We ran DFT (LDA) on MgCdZn<sub>2</sub>S<sub>4</sub> (R3m) (under biaxial strain of +1.5% in the (0001) plane, other dimensions fixed) and found that its m<sub>e</sub>* is 0.16 m_e.
We ran TASK on YHfNO<sub>2</sub> (I2<sub>1</sub>2<sub>1</sub>2<sub>1</sub>) (external pressure of 10 GPa) and found that its m<sub>e</sub>* is 0.58 m_e.
We ran DFT (PBEsol) on Cs<sub>3</sub>TaSe<sub>4</sub> (I-42m) (external pressure of 1.5 GPa) and found that its m<sub>e</sub>* is 0.80 m_e.
When In2Al4As5P (P3m1) is calculated with TASK, the m<sub>e</sub>* is 0.40 m_e.
We ran DFT (PBEsol) on chalcopyrite CdSiP<sub>2</sub> (under uniaxial strain of -2.4% in the [110] direction, other dimensions fixed) and found that its m<sub>e</sub>* is 0.33 m_e.
We ran DFT (PBEsol) on CsNaBi2Ti4O12 (Amm2) (-0.5% biaxial strain in the (001) plane) (remark: doubtful) and found that its m<sub>e</sub>* is 0.53 m_e.
When C<sub>2</sub>HgN<sub>2</sub> (I-42d) is calculated with rev-vdW-DF2 (remark: doubtful: it relaxed to a cell whose proportions differ from the given one's by over 8%), the m<sub>e</sub>* is 1.04 m_e.
We ran hybrid DFT (HSE06) on MgHgZn<sub>2</sub>TeSe<sub>3</sub> (Cm) (under biaxial strain of +3% in the (001) plane, other dimensions fixed) and found that its m<sub>e</sub>* is 0.12 m_e.
We ran DFT (PBEsol) on Sr<sub>2</sub>PbS<sub>3</sub> (Immm) and found that its m<sub>e</sub>* is 0.26 m_e.
When ZrTeSe<sub>4</sub> (C2/m) (biaxially strained by -3% in the (100) plane) is calculated with DFT (LDA) (remark: doubtful: the gap is so narrow that the bands may be inverted), the m<sub>e</sub>* is 0.35 m_e.
We ran HSE06+D3(BJ) on Hf<sub>2</sub>PtS<sub>2</sub>Se<sub>4</sub> (Cm) (-2% [001] uniaxial strain) and found that its m<sub>e</sub>* is 1.23 m_e.
When Cs<sub>3</sub>RhF<sub>6</sub> (C2/m) (-1% [010] uniaxial strain) is calculated with DFT (PBEsol) (remark: doubtful), the m<sub>e</sub>* is 2.13 m_e.
When Ba<sub>2</sub>Lu<sub>2</sub>S<sub>5</sub> (Ima2) is calculated with DFT (r2SCAN), the m<sub>e</sub>* is 0.43 m_e.
When Sr<sub>4</sub>Ga<sub>6</sub>O<sub>12</sub>S (I-43m) (under biaxial strain of +2.25% in the (001) plane, other dimensions fixed) is calculated with DFT (PBEsol), the m<sub>e</sub>* is 0.40 m_e.
We ran rev-vdW-DF2 on CSe (Pnma) and found that its m<sub>e</sub>* is 1.20 m_e.
We ran r2SCAN+D3(BJ) on ordered AlSe<sub>0.25</sub>S<sub>0.75</sub> (Cm) (remark: doubtful) and found that its m<sub>e</sub>* is 0.45 m_e.
We ran DFT (LDA) on hexagonal Ge<sub>2</sub>Bi<sub>2</sub>Te<sub>5</sub> (biaxially strained by -1.6% in the (0001) plane) (remark: doubtful: the gap is so narrow that the bands may be inverted) and found that its m<sub>e</sub>* is 0.12 m_e.
We ran hybrid DFT (HSE06) on elpasolite Cs<sub>2</sub>AgBiCl<sub>6</sub> and found that its m<sub>e</sub>* is 0.37 m_e.
We ran hybrid DFT (HSE06) on RbBaCl<sub>3</sub> (R-3) and found that its m<sub>e</sub>* is 0.47 m_e.
When MnI<sub>2</sub> (C2/m) (same cell size and shape as MnAt<sub>2</sub>) is calculated with r2SCAN+D3(BJ), the m<sub>e</sub>* is 0.95 m_e.
When Ge2H4O2SSe (Pc) (at 2 GPa) is calculated with r2SCAN+D3(BJ), the m<sub>e</sub>* is 0.83 m_e.
We ran PBEsol+D4 on Mg4ZnSeTe4 (Cm) (+2.25% biaxial strain in the (001) plane) and found that its m<sub>e</sub>* is 0.15 m_e.
When SO3 (P21/c) (+6.75% shear strain between [001] and [010]) is calculated with r2SCAN+D3(BJ), the m<sub>e</sub>* is 0.79 m_e.
We ran HSE06+D3 on C<sub>7</sub>H<sub>4</sub>Cl<sub>2</sub>O (P2<sub>1</sub>) (under biaxial strain of +3% in the (001) plane, other dimensions fixed) and found that its m<sub>e</sub>* is 3.83 m_e.
When KAlO2 (Pbca) is calculated with DFT (PBEsol), the m<sub>e</sub>* is 0.42 m_e.
We ran SCAN on Be<sub>2</sub>Mg<sub>3</sub>Se<sub>2</sub>Te<sub>3</sub> (R3m) (same cell size and shape as Be<sub>2</sub>Cd<sub>3</sub>Se<sub>2</sub>Te<sub>3</sub>) and found that its m<sub>e</sub>* is 0.23 m_e.
We ran vdW-DF3-opt1 on R-Nb<sub>2</sub>O<sub>5</sub> (C2/m) and found that its m<sub>e</sub>* is 0.60 m_e. As measured, Nb2O5 (phase not stated) has an electron mass of 3 m_e (density-of-states).
When ordered BiSe<sub>1.75</sub>S<sub>0.25</sub> (Cm) (-2.4% [010] uniaxial strain) is calculated with r2SCAN+D3(BJ), the m<sub>e</sub>* is 0.24 m_e.
We ran hybrid DFT (HSE06) on Ruddlesden-Popper Ba2ZrO4 (I4/mmm) (+3% shear strain between [001] and [100]) (remark: doubtful) and found that its m<sub>e</sub>* is 0.53 m_e.
We ran hybrid DFT (HSE06) on B<sub>6</sub>As<sub>5</sub>Sb (Pm) (biaxially strained by -1% in the (100) plane) and found that its m<sub>e</sub>* is 0.28 m_e.
When SrCaAl<sub>2</sub>O<sub>5</sub> (Cm) is calculated with MGGAC, the m<sub>e</sub>* is 0.52 m_e.
We ran rVV10 on VS2H (R3m) and found that its m<sub>e</sub>* is 1.03 m_e.